Calculated properties

At the r²SCAN level, a neutral Ti vacancy defect (Vac(Ti)) in cubic TiPdNi4 (F-43m, #216) (24 atoms per supercell) shows a density of states within about 0.4 eV of the Fermi energy of 1.245 states/eV per atom.

According to GGA-PBEsol, a (11-20)-oriented rhombohedral FeIr2Pd surface (R-3m, #166) (slab thickness = 4.0 Å) has a magnetic moment per atom of 0.7 Bohr magnetons per atom.

According to HISS, a neutral B interstitial in MnPd14Ag (P4/mmm) (32-atom cell) has a maximum local spin moment of 4.502 μ_B.

At the HISS level, tetragonal CsGdTe4 (P4/nbm, #125) (remark: doubtful: the k-points may have missed a band edge, or a crossing of bands) shows a theoretical bandgap energy of 0.8 eV.

According to GGA-PBEsol, monoclinic BaPbHgO2Br2 (Cm, #8) has a conduction-band effective mass of 0.69 m₀.

At the r²SCAN level, a (11-20)-oriented rhombohedral BaIrGa2 surface (R-3m, #166) (slab thickness = 8.6 Å) shows a surface formation energy of 1.0 J/m2.

At the r²SCAN level, a (10-11)-oriented trigonal Co2Ag surface (P-3m1, #164) (slab thickness = 8.9 Å) shows a magnetic moment per atom of 1.3 Bohr magnetons per atom.

At the r²SCAN level, a neutral Mn vacancy in VMoMnFeAl (R3m) (35-atom cell, from the pure elements) shows an E_form of 1.9 eV.

At the GGA-PBEsol level, a (0001)-oriented rhombohedral Ti2Pt3Zn2 surface (R-3m, #166) (slab thickness = 19.9 Å) shows a density of states within about 0.2 eV of the Fermi energy of 0.493 states/eV per atom.

At the r²SCAN level, a (10-11)-oriented rhombohedral LaY4Al2 surface (R-3m, #166) (slab thickness = 13.5 Å) shows a surface formation energy of 1.0 J/m2.

At the r2SCAN+D3(BJ) level, an atomically thin sheet of trigonal RhTeBr (P3m1, #156) (3 ML) (remark: doubtful) shows an electron affinity (EA) of 4.0 eV.

According to mBEEF, a neutral native Mo interstitial (Mo(i)) in monoclinic K2MoO3S (C2/m, #12) (vs. pure elements, 28 atoms/cell) (remark: doubtful: it includes the strain energy of another functional's geometry) has an E_form of 4.1 eV.